Computed values

transition-state theory on optB88-vdW//r2SCAN+rVV10 predicts that the reaction O-H* + MoCl5 → O-MoCl4* + HCl at a full inhibitor layer of (dimethylamino)trimethylsilane (bound by SiMe3(NMe2) + H* → SiC3H9* + C2H7N; 2.7 per nm²), less one molecule per cell, on a-WO3 surface (4.1 OH nm⁻²) representing the native oxide of tungsten (1.46 nm² supercell, gas pressure 10 Pa) (remark: not checked against measurements; a product has no bond to the surface, and might desorb; a surface atom is drawn up, over an unknown barrier; from a constrained structure, not a true saddle; may be too low, as electrons probably enter the slab's coarsely sampled conduction band; one patch of a glass that a learned potential made; with estimated vibrations) has a log10 of the site-normalised net rate (s⁻¹) at 250 °C, parallel reactions not considered of -5.8, a log10 of the site-normalised net rate (s⁻¹) at 400 °C, parallel reactions not considered of -4.6 and a log10 of the site-normalised net rate (s⁻¹) at 550 °C, parallel reactions not considered of -3.8.
transition-state theory on HSE06-D3(BJ)//r2SCAN+rVV10 predicts that the reaction O-H* + SiMe2(nOct)(NMe2) → O-SiMe2(nOct)* + HNMe2 (SiMe2(nOct)(NMe2) = (dimethylamino)dimethyl(octyl)silane) on amorphous Al2O3 with 7.2 OH per nm² (2.22 nm² cell, gas at 10 Pa) (remark: r2SCAN+rVV10 missed its lab check on sticking probabilities; a lower path may exist; crowded by its periodic images; one patch of a glass that a learned potential made; the slab has a lower form) has a log10 of the site-normalised net rate (s⁻¹) at 150 °C, parallel reactions not considered of -0.9, a log10 of the site-normalised net rate (s⁻¹) at 250 °C, parallel reactions not considered of -0.9, a log10 of the site-normalised net rate (s⁻¹) at 350 °C, parallel reactions not considered of -1.7 and a log10 of the site-normalised net rate (s⁻¹) at 450 °C, parallel reactions not considered of -2.2.
transition-state theory on optB88-vdW//r2SCAN+rVV10 gives the reaction [C6H6N]* + Ru(tmm)(CO)3 → [C6H6N]Ru(tmm)(CO)2* + CO (Ru(tmm)(CO)3 = tricarbonyl(trimethylenemethane)ruthenium) at a full inhibitor layer of aniline (bound by aniline → C6H6N* + ½ H2; 4.5 per nm²), less one molecule per cell, on clean TiN(100) surface (1.78 nm² supercell, gas pressure 10 Pa) (remark: not checked against measurements; an unconfirmed saddle; with estimated vibrations) a log10 of the site-normalised net rate (s⁻¹) at 150 °C, parallel reactions not considered of -22.6, a log10 of the site-normalised net rate (s⁻¹) at 250 °C, parallel reactions not considered of -18.7 and a log10 of the site-normalised net rate (s⁻¹) at 350 °C, parallel reactions not considered of -16.1.
transition-state theory on optB88-vdW//r2SCAN+rVV10 gives the reaction Si(OH)(OtBu)3 → C12H27O4Si* + H* (by O-H scission, opening one of the surface's Si-O bonds; Si(OH)(OtBu)3 = tris(tert-butoxy)(hydroxy)silane) on methylated a-SiO2 representing SiOCH, with surface densities of 2.8 nm⁻² for Si-CH3 and 1.4 nm⁻² for OH (1.45 nm² supercell, gas pressure 10 Pa) (remark: r2SCAN+rVV10 missed its lab check on sticking probabilities; a lower path may exist; one patch of a glass that a learned potential made; the slab may have a lower form; with estimated vibrations) a log10 of the site-normalised net rate (s⁻¹) at 150 °C, parallel reactions not considered of -5.9, a log10 of the site-normalised net rate (s⁻¹) at 250 °C, parallel reactions not considered of -5.6, a log10 of the site-normalised net rate (s⁻¹) at 350 °C, parallel reactions not considered of -5.3 and a log10 of the site-normalised net rate (s⁻¹) at 450 °C, parallel reactions not considered of -5.2.
transition-state theory on ωB97M-V//r2SCAN+rVV10 gives the reaction C4H9S* + H2O → BuSH + OH* at a full inhibitor layer of butanethiol (bound by BuSH + OH* → C4H9S* + H2O; 5.6 per nm²) on Cu2O(100) with 5.6×10¹⁴ cm⁻² bridging OH (copper native oxide model) (1.43 nm² supercell, gas pressure 10 Pa) (remark: r2SCAN+rVV10 missed its lab check on layers' densities and losses) a log10 of the site-normalised net rate (s⁻¹) at 150 °C, parallel reactions not considered of -25.7, a log10 of the site-normalised net rate (s⁻¹) at 250 °C, parallel reactions not considered of -20.6, a log10 of the site-normalised net rate (s⁻¹) at 350 °C, parallel reactions not considered of -17.1 and a log10 of the site-normalised net rate (s⁻¹) at 450 °C, parallel reactions not considered of -14.5.
transition-state theory on rev-vdW-DF2//r2SCAN+rVV10 gives the reaction MoCl5 → MoCl4* + Cl* at a full inhibitor layer of (dimethylamino)trimethylsilane (bound by SiMe3(NMe2) → SiC5H14N* + ½ H2; 2.0 per nm²), less one molecule per cell, on Mo (110), bare (1.54 nm² supercell, gas pressure 10 Pa) (remark: not checked against measurements; an upper limit; with estimated vibrations) a log10 of the site-normalised net rate (s⁻¹) at 250 °C, parallel reactions not considered of 4.1, a log10 of the site-normalised net rate (s⁻¹) at 400 °C, parallel reactions not considered of 4.1 and a log10 of the site-normalised net rate (s⁻¹) at 550 °C, parallel reactions not considered of 4.0.
transition-state theory on r2SCAN+rVV10 predicts that the reaction Ru(tmm)(CO)3 → Ru(tmm)(CO)2* + CO (Ru(tmm)(CO)3 = tricarbonyl(trimethylenemethane)ruthenium) on amorphous HfO2 with 6.7 OH per nm² (1.19 nm² cell, gas at 10 Pa) (remark: this method missed its lab check on sticking probabilities; one patch of a glass that a learned potential made; with estimated vibrations) has a log10 of the site-normalised net rate (s⁻¹) at 150 °C, parallel reactions not considered of -9.6, a log10 of the site-normalised net rate (s⁻¹) at 250 °C, parallel reactions not considered of -7.9, a log10 of the site-normalised net rate (s⁻¹) at 350 °C, parallel reactions not considered of -6.7 and a log10 of the site-normalised net rate (s⁻¹) at 450 °C, parallel reactions not considered of -5.8.
transition-state theory on optB88-vdW//r2SCAN+rVV10 predicts that the reaction [C2H4S2]H* + HfCl4 → [C2H4S2]HfCl3* + HCl at a full inhibitor layer of 1,2-ethanedithiol (bound by ethanedithiol + NH2* → C2H5S2* + NH3; 3.4 per nm²) on amorphous Si3N4 with 4.3 NH2 and 4.3 NH per nm² (1.16 nm² cell, gas at 10 Pa) (remark: not checked against measurements; its edge-sharing tetrahedra may be unusually reactive; one patch of a glass that a learned potential made; the reference layer relaxed to a lower form; the slab has a lower form; with estimated vibrations) has a log10 of the site-normalised net rate (s⁻¹) at 150 °C, parallel reactions not considered of 0.5, a log10 of the site-normalised net rate (s⁻¹) at 250 °C, parallel reactions not considered of 1.0 and a log10 of the site-normalised net rate (s⁻¹) at 350 °C, parallel reactions not considered of 0.8.
transition-state theory on optB88-vdW//r2SCAN+rVV10 gives the reaction O-H* + Hf(NMe2)4 → O-Hf(NMe2)3* + HNMe2 (Hf(NMe2)4 = tetrakis(dimethylamido)hafnium) at a full inhibitor layer of (dimethylamino)trimethylsilane (bound by SiMe3(NMe2) + H* → SiC3H9* + C2H7N; 3.4 per nm²), less one molecule per cell, on OH-terminated amorphous TiO2 (4.1 OH nm⁻²) (1.46 nm² supercell, gas pressure 10 Pa) (remark: not checked against measurements; one patch of a glass that a learned potential made; with estimated vibrations) a log10 of the site-normalised net rate (s⁻¹) at 150 °C, parallel reactions not considered of 4.1, a log10 of the site-normalised net rate (s⁻¹) at 250 °C, parallel reactions not considered of 3.8 and a log10 of the site-normalised net rate (s⁻¹) at 350 °C, parallel reactions not considered of 2.4.
transition-state theory on rev-vdW-DF2//r2SCAN+rVV10 predicts that the reaction MeSO3H → O3SMe* + H* (by O-H scission; MeSO3H = methanesulfonic acid) on W (110), bare (1.13 nm² supercell, gas pressure 10 Pa) (remark: this method missed its lab check on sticking probabilities; a lower, reacted state exists; an upper limit; no saddle was found) has a log10 of the site-normalised net rate (s⁻¹) at 150 °C, parallel reactions not considered of 4.4, a log10 of the site-normalised net rate (s⁻¹) at 250 °C, parallel reactions not considered of 4.4, a log10 of the site-normalised net rate (s⁻¹) at 350 °C, parallel reactions not considered of 4.3 and a log10 of the site-normalised net rate (s⁻¹) at 450 °C, parallel reactions not considered of 4.3.
transition-state theory on HSE06-D3(BJ)//r2SCAN+rVV10 predicts that the reaction Ru(EtCp)2 → C14H17Ru* + H* (by C-H scission, and then H2O leaves to the gas; Ru(EtCp)2 = bis(ethylcyclopentadienyl)ruthenium) at a full inhibitor layer of aniline (bound by aniline + OH* → C6H6N* + H2O; 3.6 per nm²), less one molecule per cell, on wurtzite CoO(0001) with 5.7 bridging OH per nm² (a model of cobalt's native oxide) (1.40 nm² cell, gas at 10 Pa) (remark: not checked against measurements; an unconfirmed saddle; other bonds change too; the reference layer relaxed to a lower form; with estimated vibrations) has a log10 of the site-normalised net rate (s⁻¹) at 150 °C, parallel reactions not considered of -18.1, a log10 of the site-normalised net rate (s⁻¹) at 250 °C, parallel reactions not considered of -14.1 and a log10 of the site-normalised net rate (s⁻¹) at 350 °C, parallel reactions not considered of -11.4.
transition-state theory on rev-vdW-DF2//r2SCAN+rVV10 predicts that the reaction [C5H7O2]* + Ru(tmm)(CO)3 → [C5H7O2]Ru(tmm)(CO)2* + CO (Ru(tmm)(CO)3 = tricarbonyl(trimethylenemethane)ruthenium) at a full inhibitor layer of acetylacetone (enol) (bound by Hacac → C5H7O2* + ½ H2; 2.7 per nm²), less one molecule per cell, on bare Co(0001) (1.47 nm² cell, gas at 10 Pa) (remark: not checked against measurements; other bonds change too; with estimated vibrations) has a log10 of the site-normalised net rate (s⁻¹) at 150 °C, parallel reactions not considered of -9.0, a log10 of the site-normalised net rate (s⁻¹) at 250 °C, parallel reactions not considered of -4.5 and a log10 of the site-normalised net rate (s⁻¹) at 350 °C, parallel reactions not considered of -1.4.
transition-state theory on optB88-vdW//r2SCAN+rVV10 predicts that the reaction AcOH → C2H3O2* + H* (by C-H scission; AcOH = acetic acid) on bare C54-TiSi2(001) (1.57 nm² cell, gas at 10 Pa) (remark: r2SCAN+rVV10 missed its lab check on sticking probabilities; assumes that the H is carried off; includes a rearrangement of the surface; other bonds change too; the slab has a lower form; with estimated vibrations) has a log10 of the site-normalised net rate (s⁻¹) at 150 °C, parallel reactions not considered of -5.1, a log10 of the site-normalised net rate (s⁻¹) at 250 °C, parallel reactions not considered of -1.6, a log10 of the site-normalised net rate (s⁻¹) at 350 °C, parallel reactions not considered of 0.7 and a log10 of the site-normalised net rate (s⁻¹) at 450 °C, parallel reactions not considered of 1.3.
transition-state theory on rev-vdW-DF2//r2SCAN+rVV10 predicts that the reaction Si-H* + aniline → Si-NHPh* + H2 on Si(110), with one H on each top Si atom (1.25 nm² cell, gas at 10 Pa) (remark: this method missed its lab check on sticking probabilities; with estimated vibrations) has a log10 of the site-normalised net rate (s⁻¹) at 150 °C, parallel reactions not considered of -19.9, a log10 of the site-normalised net rate (s⁻¹) at 250 °C, parallel reactions not considered of -16.3, a log10 of the site-normalised net rate (s⁻¹) at 350 °C, parallel reactions not considered of -13.8 and a log10 of the site-normalised net rate (s⁻¹) at 450 °C, parallel reactions not considered of -12.0.
transition-state theory on rev-vdW-DF2//r2SCAN+rVV10 predicts that the reaction O-H* + MoO2Cl2 → O-MoOCl2(OH)* at a full inhibitor layer of bis(dimethylamino)dimethylsilane (bound by SiMe2(NMe2)2 + H* → SiC4H12N* + C2H7N; 3.1 per nm²), less one molecule per cell, on OH-terminated amorphous Ta2O5 (4.7 OH nm⁻²) (1.27 nm² supercell, gas pressure 10 Pa) (remark: not checked against measurements; one patch of a glass that a learned potential made; other bonds change too; the product can fall back, so it assumes a further step that takes 1 s; the slab has a lower form; with estimated vibrations) has a log10 of the site-normalised net rate (s⁻¹) at 250 °C, parallel reactions not considered of -8.8, a log10 of the site-normalised net rate (s⁻¹) at 400 °C, parallel reactions not considered of -9.9 and a log10 of the site-normalised net rate (s⁻¹) at 550 °C, parallel reactions not considered of -10.6.
transition-state theory on optB88-vdW//r2SCAN+rVV10 predicts that the reaction O-H* + MoOF4 → O-MoOF3* + HF on monoclinic ZrO2(-111), hydroxylated (4.5 bridging OH per nm²) (1.33 nm² supercell, gas pressure 10 Pa) (remark: r2SCAN+rVV10 missed its lab check on sticking probabilities; a lower path may exist; includes a rearrangement of the surface; other bonds change too) has a log10 of the site-normalised net rate (s⁻¹) at 150 °C, parallel reactions not considered of 4.0, a log10 of the site-normalised net rate (s⁻¹) at 250 °C, parallel reactions not considered of 4.2, a log10 of the site-normalised net rate (s⁻¹) at 350 °C, parallel reactions not considered of 4.2 and a log10 of the site-normalised net rate (s⁻¹) at 450 °C, parallel reactions not considered of 4.2.
transition-state theory on r2SCAN+rVV10 gives the reaction BuSH → C4H9S* + H* (by C-H scission; BuSH = butanethiol) on clean TiC(100) surface (1.21 nm² supercell, gas pressure 10 Pa) (remark: this method missed its lab check on sticking probabilities; the product can fall back, so it assumes a further step that takes 1 s; with estimated vibrations) a log10 of the site-normalised net rate (s⁻¹) at 150 °C, parallel reactions not considered of -15.2, a log10 of the site-normalised net rate (s⁻¹) at 250 °C, parallel reactions not considered of -15.0, a log10 of the site-normalised net rate (s⁻¹) at 350 °C, parallel reactions not considered of -14.8 and a log10 of the site-normalised net rate (s⁻¹) at 450 °C, parallel reactions not considered of -14.6.
transition-state theory on optB88-vdW//r2SCAN+rVV10 gives the reaction [C4H9S]* + Ru(EtCp)2 → EtCp* + [C4H9S]Ru(EtCp) (Ru(EtCp)2 = bis(ethylcyclopentadienyl)ruthenium) at a full inhibitor layer of butanethiol (bound by BuSH → C4H9S* + ½ H2; 6.1 per nm²) on bare Cu(111) (1.48 nm² cell, gas at 10 Pa) (remark: not checked against measurements; a surface atom is drawn up, over an unknown barrier; an inhibitor lifts off the surface, over an unknown barrier; from a constrained structure, not a true saddle; includes a rearrangement of the surface; the final products' energy is unknown; the top may be a constrained point on the way into the layer; with estimated vibrations) a log10 of the site-normalised net rate (s⁻¹) at 150 °C, parallel reactions not considered of -35.7, a log10 of the site-normalised net rate (s⁻¹) at 250 °C, parallel reactions not considered of -29.0 and a log10 of the site-normalised net rate (s⁻¹) at 350 °C, parallel reactions not considered of -24.4.
transition-state theory on rev-vdW-DF2//r2SCAN+rVV10 predicts that the reaction N-H* + hexyne → N-(hexyne·H)* (hexyne = 3-hexyne) on AlN(0001) with 0.75 ML NH2 + 0.25 ML NH3 on the surface Al atoms (1.00 nm² supercell, gas pressure 10 Pa) (remark: this method missed its lab check on sticking probabilities; a higher saddle may lie on the way; a lower path may exist; the polar slab has an unscreened field; the product can fall back, so it assumes a further step that takes 1 s) has a log10 of the site-normalised net rate (s⁻¹) at 150 °C, parallel reactions not considered of -17.6, a log10 of the site-normalised net rate (s⁻¹) at 250 °C, parallel reactions not considered of -14.5, a log10 of the site-normalised net rate (s⁻¹) at 350 °C, parallel reactions not considered of -12.8 and a log10 of the site-normalised net rate (s⁻¹) at 450 °C, parallel reactions not considered of -12.8.
transition-state theory on r2SCAN+rVV10 predicts that the reaction [C5H6O2]H* + Hf(NEtMe)4 → [C5H6O2]Hf(NEtMe)3* + HNEtMe (Hf(NEtMe)4 = tetrakis(ethylmethylamido)hafnium) at a full inhibitor layer of acetylacetone (enol) (bound by Hacac → C5H7O2* + ½ H2; 2.5 per nm²) on bare Ru(0001) (1.57 nm² cell, gas at 10 Pa) (remark: not checked against measurements; the top may be a constrained point on the way into the layer; with estimated vibrations) has a log10 of the site-normalised net rate (s⁻¹) at 150 °C, parallel reactions not considered of -0.8, a log10 of the site-normalised net rate (s⁻¹) at 250 °C, parallel reactions not considered of -2.0 and a log10 of the site-normalised net rate (s⁻¹) at 350 °C, parallel reactions not considered of -2.7.